First-principles data

[r²SCAN] ordered Cd₀.₅Zn₀.₅S (space group #115): E_f = -0.9 eV per atom
[r²SCAN] Sc₄BSe₃ (space group #166): E_f = -1.5 eV per atom
[r²SCAN+rVV10] C11b TaNi₂: E_f = -0.3 eV per atom
[r²SCAN] NbPt₂Cu (space group #59): E_f = -0.6 eV per atom
[r²SCAN+rVV10] ScTaC (space group P3m1): E_f = -0.5 eV per atom
[r²SCAN] Mg₂PN₃ (space group #36): E_f = -1.1 eV per atom
[r²SCAN] ordered Zr₀.₂₅Ti₀.₇₅As (space group #156): E_f = -1.1 eV per atom
[r²SCAN] Ta₂Cu (space group #129): E_f = 0.0 eV per atom
[r²SCAN] YCo₂B₂ (space group #139): E_f = -0.5 eV per atom
[r²SCAN] Tm₃Y₂Pt₄ (space group #14): E_f = -1.3 eV per atom
[r²SCAN+rVV10] ErInO3 (space group P63cm): E_f = -3.0 eV per atom
[r²SCAN+rVV10] CaCdSi₂P₄ (space group #82): E_f = -0.5 eV per atom
[r²SCAN] Ca₂Ti₃O₈ (space group #12): E_f = -3.4 eV per atom
[r²SCAN+rVV10] Li₂ZnBr₄ (space group #62): E_f = -1.4 eV per atom
[r²SCAN+rVV10] Y₃SiN₂ (space group #194): E_f = -1.5 eV per atom
[r²SCAN] La₃Pd₃Cu₂ (space group #189): E_f = -0.6 eV per atom
[r²SCAN+rVV10] SbTe (space group #225): E_f = 0.0 eV per atom
[r²SCAN+rVV10] K₂Te₃ (space group #62): E_f = -0.9 eV per atom
[r²SCAN] Ru3P2 (space group P-4m2): E_f = -0.3 eV per atom
[r²SCAN+rVV10] rock-salt LaS (space group Fm-3m): E_f = -2.5 eV per atom [experiment: formation enthalpy -472 kJ/mol (298 K, solution calorimetry)]
[r²SCAN] Ti₄NiBi₂ (space group #140): E_f = -0.3 eV per atom
[r²SCAN+U+rVV10] MgW₂O₆ (space group #31): E_f = -2.3 eV per atom
[r²SCAN] Ba₉In₄ (space group #87): E_f = -0.4 eV per atom
[rev-vdW-DF2] Y4C2Se (space group R-3m): E_f = -0.9 eV per atom
[r²SCAN+rVV10] BaZn₂O₃ (space group #36): E_f = -2.1 eV per atom
[r²SCAN] Ba2MgAsP (space group Cmc21): E_f = -1.2 eV per atom
[r²SCAN] Cu₈Au₂Si (space group #12): E_f = 0.0 eV per atom
[HSE] Pr₂Mo₄O₁₅ (space group #2): E_f = -2.4 eV per atom
[r²SCAN+rVV10] Hg7Cd24TcTe32 (space group P-43m): E_f = -0.4 eV per atom
[r²SCAN] ZrB (space group #166): E_f = -0.8 eV per atom
[GGA-PBEsol] Zr2Mo2C3 (space group C2/m): E_f = -0.6 eV per atom
[GGA-PBEsol] BaNi₃Si₂ (space group #194): E_f = -0.5 eV per atom